According to HSE06, Hg3BeS4 in I-42m has a theoretical electronic band gap of 1.41 eV.
At the HSE06 level, Re2SeS3 in P-1 shows a theoretical electronic band gap of 1.73 eV.
According to HSE06, Sr2MgP2 in Cmc21 has a theoretical electronic band gap of 1.97 eV.
At the HSE06 level, VRe2O9 in P4/ncc shows a theoretical electronic band gap of 3.64 eV.
At the r²SCAN level, YNiSn3 in Pbcm shows a theoretical electronic band gap of 0.00 eV.
At the an optimally tuned hybrid with spin-orbit coupling level, TlYS2 in R-3m shows a theoretical electronic band gap of 2.23 eV.
According to HSE06, PbY2O2 in I4/mmm has a theoretical electronic band gap of 0.00 eV.
At the r2SCAN+rVV10 level, NaLi2BP2O8 in P-1 shows a theoretical electronic band gap of 6.75 eV.
According to HSE06, CaAg2Te2 in P-3m1 has a theoretical electronic band gap of 1.83 eV.
At the HSE06 level, KSbO2 in C2/c shows a theoretical electronic band gap of 2.93 eV.
At the HSE06 level, karelianite (vanadium(III) oxide) shows a theoretical electronic band gap of 2.05 eV. Experiment gives V2O3 (phase not stated) a band gap of 0.6 eV (approximate, insulating phase below about 150 K).
At the HSE06 level, CuRuO4 in Pnc2 shows a theoretical electronic band gap of 1.14 eV.
According to HSE06, Bi2O5 in C2/c has a theoretical electronic band gap of 0.40 eV.
At the HSE06 level, copper hypophosphite in Pbca shows a theoretical electronic band gap of 4.27 eV.
According to HSEsol, MoSi2-type OsAl2 has a theoretical electronic band gap of 0.96 eV.
At the DD-RSH-CAM with spin-orbit coupling level, ZnAlON in Pmc21 shows a theoretical electronic band gap of 4.46 eV.
At the HSE06 level, Rb2K4Zn2O5 in P42/mnm shows a theoretical electronic band gap of 2.94 eV.
According to HSE06, NaMoO3F in P21/m has a theoretical electronic band gap of 4.79 eV.
At the HSE06 level, potassium dithionate in P321 shows a theoretical electronic band gap of 7.01 eV.
At the HSE06 level, BiInTe2 in R-3m (remark: without spin-orbit coupling) shows a theoretical electronic band gap of 0.00 eV.
At the HSE06 level, PdCrO4 in Cmmm shows a theoretical electronic band gap of 1.47 eV.
At the HSE06 level, sodium oxalate in P21/c shows a theoretical electronic band gap of 5.13 eV.
According to HSE06 with spin-orbit coupling, BaSn2 in P-3m1 has a theoretical electronic band gap of 0.00 eV.
According to r²SCAN, Fe5Si in P-3m1 has a theoretical electronic band gap of 0.00 eV.